First-principles data

Formula & Symmetry & Case & Functional & Remark & Result \\
\hline
NiZnAs & P4/nmm, no. 129 & - & SevenNet-l3i5 (machine-learned potential) & without LO-TO splitting & top zone-centre optical mode 258 cm-1 \\
Zr5Cd & P4/mmm, no. 123 & - & DFT (PBEsol) & - & (ρλ)_c 20.31 10⁻¹⁶ Ω m²; Poisson's ratio (Hill) 0.336; polycrystalline P-wave velocity 4.457 km/s; aggregate shear-wave velocity VS 2.217 km/s; elastic Debye temperature θD 265.2 K \\
L12 TiPd3 & - & biaxially strained by +2% in the (001) plane & HSEsol & - & calculated E_gap 0.00 eV \\
Cs3Rb2AuSb2 & R-3m, no. 166 & - & N12 & - & electron effective mass m* 0.17 mₑ \\
MgPtPd2 & P4/mmm, no. 123 & biaxially strained by +2% in the (001) plane & HSE06 hybrid DFT & - & calculated E_gap 0.00 eV \\
NiC2N2SeS & Cm & - & BEEF-vdW & - & net magnetization 0.29 Bohr magnetons per atom \\
ordered AlAs0.2Sb0.8 & R3m, no. 160 & at 1 gigapascals & HSE06 hybrid DFT & - & calculated minimum vertical band gap 1.110 eV \\
LiCo2GaS4 & I-42m, no. 121 & - & r2SCAN meta-GGA & - & formation enthalpy -0.86 eV atom⁻¹ \\
Sn3ZnO4 & Amm2, no. 38 & -3% equibiaxial strain in (001), other strain components zero & HSE06+D3 & - & calculated E_gap 0.94 eV \\
Fr2Rb2CuAg3Te4 & Cm, no. 8 & - & HSE06 hybrid DFT & - & maximum zone-centre vibrational frequency of the computational cell 152.4 cm-1; mixing enthalpy with respect to P-3m1 FrRbAg2Te2 and P-3m1 FrRbCu2Te2 7.656 meV/atom \\
CsAgI2 & P4/nmm, no. 129 & - & HSE06 hybrid DFT & without LO-TO splitting & top zone-centre optical mode 126 cm-1 \\
SrCu2Te2 & P-3m1, no. 164 & - & BEEF-vdW & - & orientationally averaged effective hole mass (harmonic average) 0.209 mₑ \\
Sc4PdAg3 & P4/mmm, no. 123 & - & MS2 & - & average DOS within approximately ±0.2 eV of the Fermi level 0.729 states/eV per atom \\
BeZn3Se2Te2 & Pmm2, no. 25 & at 1.5 gigapascals & DFT (PBEsol) & - & lowest zone-centre optic mode frequency (negative when imaginary) 46.15 cm-1; mean clamped-ion dielectric constant 7.932; mean long-wavelength refractive index 2.816 \\
ZrRhBi & F-43m & - & BLYP & - & elastic tensor component C44 43.62 GPa; Poisson's ratio (Hill) 0.323; polycrystalline P-wave velocity 4.240 km/s; aggregate shear-wave velocity VS 2.171 km/s; elastic Debye temperature θD 252.1 K \\
Al4NP3 & Amm2 & - & r2SCAN+rVV10 & - & formation enthalpy -0.73 eV atom⁻¹ \\
LaNiGa & C2/m & - & HSE06 hybrid DFT & doubtful: it includes the strain energy of another functional's geometry & formation enthalpy -0.55 eV atom⁻¹ \\
ordered CdS0.125Se0.875 & P3m1, no. 156 & - & DFT (PBEsol) & - & lowest zone-centre optic mode frequency (negative when imaginary) 17.00 cm-1; directionally averaged lattice thermal conductivity κL at room temperature 5.428 W/(m K); 300 K lattice thermal conductivity (LTC) transverse to the c axis 5.486 W/(m K); lattice thermal conductivity κL along c at room temperature 5.313 W/(m K); isotopically pure lattice thermal conductivity κ_pure at room temperature, averaged over x, y and z 5.539 W/(m K) \\
NbCuAg & P63/mmc & - & WC & - & average DOS within approximately ±0.4 eV of the Fermi level 0.382 states/eV per atom \\
Na3TeF & Pm-3m & -2.4% biaxial strain in the (001) plane & HSE06 hybrid DFT & - & mass density 3.601 g cm⁻³; mean nearest-neighbour distance 2.494 Å; minimum first-shell distance around Te 3.234 Å; longest center-to-vertex distance in the Te coordination polyhedron 3.298 Å; lattice strain Δd/d0 of the (001) planes 1.400 % \\
Mg6TeS4Se & Cm & - & r2SCAN meta-GGA & without LO-TO splitting & top zone-centre optical mode 351 cm-1 \\
K2PbCl6 & P-3m1 & - & PET-OMat-S (machine-learned potential) & - & formation enthalpy -1.44 eV atom⁻¹ \\
RuIr3 & Pm-3m, no. 221 & - & HSE12 & doubtful: it includes the strain energy of another functional's geometry & energy relative to the I4/mmm phase -10.59 meV/atom \\
CuMn2InTe4 & I-42m & - & DFT (PBEsol) & - & net magnetization 0.00 Bohr magnetons per atom \\